Simulation summary

According to r2SCAN meta-GGA, Cu1 Ir3 La2 Sb4 in #115 has a PDOS(E_F) of lanthanum 5d orbitals per eV per atom of La of 0.52, a PDOS(E_F) of lanthanum 4f orbitals per eV per atom of La of 0.11, a PDOS(E_F) of iridium 5d orbitals per eV per atom of Ir of 0.42, a PDOS(E_F) of copper 3d orbitals per eV per atom of Cu of 0.095, a PDOS(E_F) of antimony 5s orbitals per eV per atom of Sb of 0.044 and a PDOS(E_F) of antimony 5p orbitals per eV per atom of Sb of 0.25.

According to r2SCAN meta-GGA, Au5 Eu1 in #191 has a PDOS(E_F) of europium 5d orbitals per eV per atom of Eu of 0.55, a PDOS(E_F) of europium 4f orbitals per eV per atom of Eu of 0.40 and a PDOS(E_F) of gold 5d orbitals per eV per atom of Au of 0.089.

According to r2SCAN meta-GGA, Sc2TeSe in R-3m has a PDOS(E_F) of scandium 3d orbitals per eV per atom of Sc of 1.00, a PDOS(E_F) of tellurium 5s orbitals per eV per atom of Te of 0.004, a PDOS(E_F) of tellurium 5p orbitals per eV per atom of Te of 0.066 and a PDOS(E_F) of selenium 4p orbitals per eV per atom of Se of 0.026.

According to r2SCAN meta-GGA, B2 C1 La1 Pd2 in #139 has a PDOS(E_F) of lanthanum 5d orbitals per eV per atom of La of 0.53, a PDOS(E_F) of lanthanum 4f orbitals per eV per atom of La of 0.069, a PDOS(E_F) of palladium 4d orbitals per eV per atom of Pd of 0.30, a PDOS(E_F) of boron 2p orbitals per eV per atom of B of 0.24 and a PDOS(E_F) of carbon 2p orbitals per eV per atom of C of 0.041.

At the r2SCAN meta-GGA level, Se4 Si1 Y5 in #87 shows a PDOS(E_F) of yttrium 4d orbitals per eV per atom of Y of 0.66, a PDOS(E_F) of silicon 3p orbitals per eV per atom of Si of 0.11 and a PDOS(E_F) of selenium 4p orbitals per eV per atom of Se of 0.069.

At the r2SCAN meta-GGA level, Hf1 Ni2 Sc3 in #26 shows a PDOS(E_F) of scandium 3d orbitals per eV per atom of Sc of 0.89, a PDOS(E_F) of hafnium 5d orbitals per eV per atom of Hf of 0.87 and a PDOS(E_F) of nickel 3d orbitals per eV per atom of Ni of 0.34.

According to r2SCAN meta-GGA, Fe1 Rh2 Si1 in #123 has a PDOS(E_F) of rhodium 4d orbitals per eV per atom of Rh of 0.27, a PDOS(E_F) of iron 3d orbitals per eV per atom of Fe of 0.84 and a PDOS(E_F) of silicon 3p orbitals per eV per atom of Si of 0.13.

According to r2SCAN meta-GGA, Ag1 Co1 P1 Sr1 in #129 has a PDOS(E_F) of strontium 4d orbitals per eV per atom of Sr of 0.38, a PDOS(E_F) of cobalt 3d orbitals per eV per atom of Co of 0.67, a PDOS(E_F) of silver 4d orbitals per eV per atom of Ag of 0.025 and a PDOS(E_F) of phosphorus 3p orbitals per eV per atom of P of 0.29.

At the r2SCAN meta-GGA level, Mg1 Sc3 Zn1 in #63 shows a PDOS(E_F) of scandium 3d orbitals per eV per atom of Sc of 1.03 and a PDOS(E_F) of zinc 3d orbitals per eV per atom of Zn of 0.022.

According to r2SCAN meta-GGA, La2NiGa7 in P4mm has a PDOS(E_F) of lanthanum 5d orbitals per eV per atom of La of 0.25, a PDOS(E_F) of lanthanum 4f orbitals per eV per atom of La of 0.075, a PDOS(E_F) of nickel 3d orbitals per eV per atom of Ni of 0.22, a PDOS(E_F) of gallium 4s orbitals per eV per atom of Ga of 0.035 and a PDOS(E_F) of gallium 4p orbitals per eV per atom of Ga of 0.14.

At the r2SCAN meta-GGA level, Ag5 In2 Sr1 in #71 shows a PDOS(E_F) of strontium 4d orbitals per eV per atom of Sr of 0.55, a PDOS(E_F) of silver 4d orbitals per eV per atom of Ag of 0.044, a PDOS(E_F) of indium 5s orbitals per eV per atom of In of 0.075 and a PDOS(E_F) of indium 5p orbitals per eV per atom of In of 0.63.

At the r2SCAN meta-GGA level, Ga1 Hf1 Zn1 in #194 shows a PDOS(E_F) of hafnium 5d orbitals per eV per atom of Hf of 0.70, a PDOS(E_F) of zinc 3d orbitals per eV per atom of Zn of 0.016, a PDOS(E_F) of gallium 4s orbitals per eV per atom of Ga of 0.010 and a PDOS(E_F) of gallium 4p orbitals per eV per atom of Ga of 0.12.

At the r2SCAN meta-GGA level, Co2 V1 Zn1 in #225 shows a PDOS(E_F) of vanadium 3d orbitals per eV per atom of V of 0.54, a PDOS(E_F) of cobalt 3d orbitals per eV per atom of Co of 0.32 and a PDOS(E_F) of zinc 3d orbitals per eV per atom of Zn of 0.013.

At the r2SCAN meta-GGA level, Ba3 P2 Pd9 Sb1 in #164 shows a PDOS(E_F) of barium 5d orbitals per eV per atom of Ba of 0.34, a PDOS(E_F) of palladium 4d orbitals per eV per atom of Pd of 0.43, a PDOS(E_F) of antimony 5s orbitals per eV per atom of Sb of 0.017, a PDOS(E_F) of antimony 5p orbitals per eV per atom of Sb of 0.60 and a PDOS(E_F) of phosphorus 3p orbitals per eV per atom of P of 0.72.

According to r2SCAN meta-GGA, LaCuZn4 in P-6m2 has a PDOS(E_F) of lanthanum 5d orbitals per eV per atom of La of 0.93, a PDOS(E_F) of lanthanum 4f orbitals per eV per atom of La of 0.12, a PDOS(E_F) of copper 3d orbitals per eV per atom of Cu of 0.083 and a PDOS(E_F) of zinc 3d orbitals per eV per atom of Zn of 0.008.

According to r²SCAN+rVV10, Bi1 La4 Sb1 Te2 in #10 has a PDOS(E_F) of tellurium 5s orbitals per eV per atom of Te of 0.004 and a PDOS(E_F) of tellurium 5p orbitals per eV per atom of Te of 0.062.

At the r2SCAN meta-GGA level, Rh4 Si3 Sr1 in #123 shows a PDOS(E_F) of strontium 4d orbitals per eV per atom of Sr of 0.28, a PDOS(E_F) of rhodium 4d orbitals per eV per atom of Rh of 0.31 and a PDOS(E_F) of silicon 3p orbitals per eV per atom of Si of 0.24.

According to r2SCAN meta-GGA, Sc2OsZn in P4/mmm has a PDOS(E_F) of scandium 3d orbitals per eV per atom of Sc of 0.52, a PDOS(E_F) of osmium 5d orbitals per eV per atom of Os of 0.22 and a PDOS(E_F) of zinc 3d orbitals per eV per atom of Zn of 0.013.

According to r2SCAN meta-GGA, Ge6 Ir6 La1 in #191 has a PDOS(E_F) of lanthanum 5d orbitals per eV per atom of La of 0.36, a PDOS(E_F) of lanthanum 4f orbitals per eV per atom of La of 0.034, a PDOS(E_F) of iridium 5d orbitals per eV per atom of Ir of 0.24, a PDOS(E_F) of germanium 4s orbitals per eV per atom of Ge of 0.035 and a PDOS(E_F) of germanium 4p orbitals per eV per atom of Ge of 0.14.

According to r2SCAN meta-GGA, Ga1 Sn1 in #221 has a PDOS(E_F) of gallium 4s orbitals per eV per atom of Ga of 0.12, a PDOS(E_F) of gallium 4p orbitals per eV per atom of Ga of 0.33, a PDOS(E_F) of tin 5s orbitals per eV per atom of Sn of 0.082 and a PDOS(E_F) of tin 5p orbitals per eV per atom of Sn of 0.42.

At the r2SCAN meta-GGA level, Fe3 Ni12 Ru1 in #123 shows a PDOS(E_F) of iron 3d orbitals per eV per atom of Fe of 0.31, a PDOS(E_F) of nickel 3d orbitals per eV per atom of Ni of 0.67 and a PDOS(E_F) of ruthenium 4d orbitals per eV per atom of Ru of 0.65.

At the r2SCAN meta-GGA level, Hf1 Ir1 Rh1 Sn1 in #216 shows a PDOS(E_F) of hafnium 5d orbitals per eV per atom of Hf of 0.23, a PDOS(E_F) of rhodium 4d orbitals per eV per atom of Rh of 0.59, a PDOS(E_F) of iridium 5d orbitals per eV per atom of Ir of 0.51, a PDOS(E_F) of tin 5s orbitals per eV per atom of Sn of 0.042 and a PDOS(E_F) of tin 5p orbitals per eV per atom of Sn of 0.22.

At the r²SCAN+rVV10 level, Sb3 Se7 Y10 in #12 shows a PDOS(E_F) of yttrium 4d orbitals per eV per atom of Y of 0.72, a PDOS(E_F) of antimony 5s orbitals per eV per atom of Sb of 0.007, a PDOS(E_F) of antimony 5p orbitals per eV per atom of Sb of 0.12 and a PDOS(E_F) of selenium 4p orbitals per eV per atom of Se of 0.068.

At the r2SCAN meta-GGA level, ordered CuTe0.25Se0.75 in #31 shows a PDOS(E_F) of copper 3d orbitals per eV per atom of Cu of 0.46, a PDOS(E_F) of tellurium 5s orbitals per eV per atom of Te of 0.012, a PDOS(E_F) of tellurium 5p orbitals per eV per atom of Te of 1.14 and a PDOS(E_F) of selenium 4p orbitals per eV per atom of Se of 0.79.